{"compound": "InGaZnO₄ quenched into the amorphous state at 3 K ps⁻¹", "system": "In atom (bonded to 5 O; 3.76 Å from the defect) at an O vacancy (charge +2; the missing O was bonded to 2 Ga and 2 Zn; nearest metals Ga at 2.1 Å, Zn at 2.2 Å, Zn at 2.3 Å, Ga at 2.3 Å and In at 3.4 Å)", "method": "r2SCAN", "remark": "not checked against measurements; a learned potential made the glass; without the cell's charged background, about 0.2 eV higher per unit of positive charge; with the core hole its sign may differ", "initial-state contribution to the In 1s binding energy shift from the average over In atoms in the defect-free film [eV]": -0.09, "initial-state In 1s core-level binding energy shift relative to the same atom in the defect-free structure [eV]": -0.04}